Computed values

compound, symmetry, case, theory, remark, calculated band gap [eV]
C₈H₆P₂O₂Te₄, "P1̄, no. 2", at 1.5 GPa, optB86b-vdW, -, 0.00
KMg₄Bi₃, "R3̄m, no. 166", -, r2SCAN, -, 0.40
NbMoCo₁₀, "R3̄, no. 148", -, BEEF-vdW, -, 0.00
Li₁₀Zn₄O₉, "P4₂/nmc, no. 137", +1.5% biaxial strain in the (001) plane, HSE06, -, 4.06
Ga₃B₃As₄P₂, "P3m1, no. 156", -, TASK, -, 0.56
GeSi7, Cm, +0.8% biaxial strain in the (010) plane, HSE06@PBE, -, 1.05
SrPbZn₂O₂S₂, "P3m1, no. 156", +2.4% uniaxial strain along [11-20], LDA, -, 2.05
In₂SnS, "I4̄2d, no. 122", +4.5% biaxial strain in the (001) plane, HSE06, -, 0.00
Cu₂MgCl₄, "Aem2, no. 39", -, GFN1-xTB (tight binding), -, 1.31
y-YPS, -, -0.5% biaxial strain in the (010) plane, PBEsol, -, 5.20
Pb2FeSbO6, Fm-3m, -, LDA, not the ground state, 0.17
Fr₃KBr₄, "Cmmm, no. 65", "+3% uniaxial strain along [010], other dimensions held", rSCAN, -, 4.22